Calculated properties

Task: estimate the DFT-r2SCAN result for Si self-diffusion along the Σ3 (111)[1-10] symmetric tilt grain boundary in diamond-cubic Si (net charge 0 e) (remark: not checked against measurements; a filled level lies in the conduction band, so the defect's own charge may not be the cell's).
Answer: Arrhenius activation energy for diffusion along [1$\bar{1}$0], including any point-defect formation term 4.08 eV and Arrhenius activation energy for diffusion along [11$\bar{2}$], including any point-defect formation term 4.08 eV

Q: What does RPBE//r2SCAN+rVV10 give for the reaction 1/2 Cl2(g) → Cl(surface) on bare Co(0001) following chlorine adsorption, 4.8 × 10¹⁴ cm⁻² Cl added (0.63 nm² surface cell) (remark: r2SCAN+rVV10 missed its lab check)?
A: The average reaction energy from zero to this coverage is -1.86 eV and the average ΔE of reaction over the coverage range from 1.6 per nm² to the present coverage is -1.84 eV.

Task: estimate the DD-PBE0 + transition-state theory with r2SCAN prefactors result for H interstitial in amorphous In-Mg-O (In:Mg = 5:1) (independent structural model 2 with 145 atoms) (remark: a learned potential made the glass; the activation energy is too high, to judge by measurements on In-Ga-Zn oxides).
Answer: activation energy E$_a$ for diffusion of the defect with charge +1 between 100 and 400 °C 1.48 eV and log D$_0$ (base 10, D$_0$ in cm²/s) from the Arrhenius relation D = D$_0$ exp(-E$_a$/kT), q = +1, 100 to 400 °C -0.9

Task: estimate the PBE0-D3(BJ)//ωB97X-D3(BJ) result for the gas-phase dissociative electron attachment e⁻ + YEt2(NH2) → YEt2⁻ (rearranged) + NH2 (remark: not checked against measurements).
Answer: thermochemical reaction threshold ΔE(0 K) 3.41 eV

Task: estimate the DFT-HSE06 result for La on Hf's site next to interstitial Li in monoclinic HfO2 (P21/c) (charge +2, spin 1, about C1 symmetry, nucleus: Hf with 7 O at 2.01 to 2.38 Å and 1 Li at 2.78 Å, 3.96 Å from the atom with the most spin).
Answer: Voronoi spin population of the atom -0.014 electrons, s-projected spin magnetization within the atom's PAW sphere -0.001 electrons and d-orbital spin population in the atom's PAW sphere -0.014 electrons

Q: What does RPBE//rev-vdW-DF2 give for the reaction Rh(C2H4)2(Cp)* → Rh(cyclo[CCHCHCHCH])(C2H4)2* + H* on Rh(211) precovered with 7.9 NH per nm² (surface cell area 1.78 nm²) (remark: the reactant is unbound in this method, so this means little)?
A: The activation energy from the adsorbed reactant is 1.47 eV.

Q: What does rev-vdW-DF2 on r2SCAN+rVV10 geometries give for the reaction Si-N + CH3OH → Si-OCH3 + H-N of one molecule with one Si-N bond in a-SiOCN containing 11 at.% H (Si$_{40}$O$_{40}$N$_{18}$C$_{10}$H$_{14}$ cell) (one site chosen for a low TS energy: bond length 1.72 Å, Si under attack bound to 1 O and 3 N, departing N bound to 1 H and 2 Si at 116° and 116° from the bond) (remark: the same calculation in r2SCAN+rVV10 missed its lab check on reaction energies; the glass is a bond-switching model; the attacked bond doesn't fully break)?
A: The ΔE$_r$ with respect to the isolated gas molecule and the empty glass host (exothermic if < 0) is -0.65 eV.

Q: What does DFT-r2SCAN give for Ge on Mo's site in Mo2N (I41/amd) (remark: not checked against measurements; the host's order may not be its lowest; the perfect host can distort, which makes this less sure; the ideal crystal is unstable in this method; may not be converged with the cell's size)?
A: The Ge impurity formation energy, referenced to bulk Ge and bulk Mo is 1.39 eV.

Q: What does PBEsol on HSE06 geometries give for Fe substituting for Ga adjacent to Li substituting for Ga ($\mathrm{Fe_{Ga}}$–$\mathrm{Li_{Ga}}$) in monoclinic gallium oxide (charge -2, spin 5/2, on the Ga site with 6 O at a mean 2.00 Å and the Ga site with 6 O at a mean 2.00 Å, about C1 symmetry, nucleus: O with 2 Ga at 1.82 to 1.84 Å and 1 Fe at 1.99 Å, 1.99 Å from the atom with the most spin)?
A: The isotropic ¹⁷O HFCC is -17.1 MHz, the ¹⁷O anisotropic hfi parameter (A∥ − a)/2 is -1.62 MHz, the oxygen-17 quadrupole coupling constant (QCC) is 5.67 MHz and the Voronoi spin population of the atom is 0.121 electrons.

Q: What does DLPNO-CCSD(T)/CBS//B3LYP-D4 plus ωB97M-V/SMD solvation give for aqueous HF attack on the Si-H bond of Si(SiH$_3$)(OH)$_2$-H, a cluster model of silicon, in the presence of H$_3$O⁺ (associative reaction path, 1 M etchant as a preformed complex, 3 added explicit waters) (remark: this method missed its lab check; the change with temperature is unreliable)?
A: The log10 of the Eyring rate constant per bond (s⁻¹) at 80 °C and 1 M preassociated etchant is 0.6.

Q: What does r2SCAN+rVV10 give for vacancy-compensated Ba-doped Hf$_{0.5}$Zr$_{0.5}$O$_2$ in the antipolar Pbca structure, 3.12% Ba on cation sites, 1.56% V_O on O sites (in-plane lattice fixed to the polar phase's (001) plane at -2% biaxial strain, most stable orientation of this phase, one Zr$_{16}$Hf$_{15}$BaO$_{63}$ special quasirandom structure)?
A: The CN_eff(O) is 3.3 and the mean interatomic distance from O to its bonded neighbors is 2.136 Å.

Q: What does ωB97X-D3(BJ) give for the gas-phase silylation TaBr5 + Si2Cl6 → Ta(SiCl3)Br4 + SiBrCl3 (remark: an atom bridges the metal and another atom in the product)?
A: The new Ta–Si bond length in the first product is 2.57 Å, the Mayer bond order of the first product's new tantalum–silicon bond is 0.86 and the Hirshfeld charge of Ta in the first product is 0.38 e.